Calculated properties

formula & case & theory & remark & relative energy of the parent bulk polymorph, referenced to bulk monoclinic P21/c [meV per cation] \\
\hline
isolated slab with 7 metal-atom layers built from bulk non-polar Pbcn ZrO₂ in the (011) orientation & orientation given in the axes of a 5.0 × 5.6 × 5.2 Å cell, both faces clean & r2SCAN+rVV10 & not checked against measurements & 142.5 \\
t-Hf₀.₅Zr₀.₅O₂ (100) slab in vacuum (P42/nmc, 8 cation layers) & indices based on a 3.6 × 3.6 × 5.2 Å unit cell, layered Hf/Zr ordering, bare surfaces & PBEsol on r2SCAN+rVV10 geometries & not checked against measurements & 106.7 \\
a free-standing (112) film of 8 cation layers cut from tetragonal (P42/nmc) HfO2 & indexed on a 3.6 × 3.6 × 5.2 Å cell, with 1 HF taken up on each face per 36 Å² cell & one-shot HSE06 on r2SCAN+rVV10 orbitals and geometries & not checked against measurements & 155.5 \\